Computed values

Task: estimate the PBEsol result for Cu3Au-type Pt<sub>3</sub>Zn (uniaxially strained by +2% along [001]).
Answer: density 18.49 g/cm³, mean NN distance 2.719 Å, minimum distance from Pt to its nearest neighbors 2.719 Å, distance from platinum to the furthest atom in its first coordination sphere 2.757 Å and mean ε<sub>trans</sub> -0.768 %

Q: What does LDA give for MoOF<sub>2</sub> (space group P4/mmm) (at a pressure of 3 GPa)?
A: The density is 4.305 g/cm³.

Q: What does PBE give for Tl<sub>2</sub>InSbS<sub>4</sub> (space group P-42m)?
A: The density is 5.311 g/cm³, the mean NN distance is 2.689 Å, the lattice constant a is 7.838 Å and the lattice parameter c is 7.873 Å.

Q: What does PBEsol give for ordered MgS<sub>0.25</sub>Se<sub>0.75</sub> (space group Cm)?
A: The density is 3.018 g/cm³, the mean NN distance is 2.511 Å, the lattice constant a is 15.20 Å, the b is 4.172 Å, the lattice parameter c is 7.221 Å and the conventional-cell β is 118.3 °.

Task: estimate the PBEsol result for MnAgK<sub>2</sub>F<sub>6</sub> (space group Fm-3m).
Answer: density 3.854 g/cm³, mean NN distance 2.189 Å, lattice constant a 8.489 Å and mean K-site bond distance (CN = 12) 3.007 Å

Q: What does PBE give for Cu<sub>2</sub>Ta<sub>2</sub>P<sub>3</sub>Cl<sub>3</sub> (space group Amm2)?
A: The density is 6.290 g/cm³, the mean NN distance is 2.406 Å, the lattice constant a is 8.653 Å, the b is 3.236 Å, the lattice parameter c is 12.97 Å and the mean Cu-site bond distance (CN = 4) is 2.351 Å.

Q: What does PBE give for BaNCOCl (space group P21/m)?
A: The density is 3.571 g/cm³, the mean NN distance is 1.923 Å, the lattice constant a is 5.581 Å, the b is 4.518 Å, the lattice parameter c is 8.065 Å and the conventional-cell β is 100.8 °.

Task: estimate the LDA result for anatase TiO2 (space group I41/amd).
Answer: density 4.013 g/cm³, mean NN distance 1.911 Å, lattice constant a 3.739 Å, lattice parameter c 9.455 Å and shortest interatomic distance involving Ti 1.911 Å
Experiment gives it a density of 3.9 g/cm³ (anatase, specific gravity) and a = 3.776, c = 9.486 Å (anatase).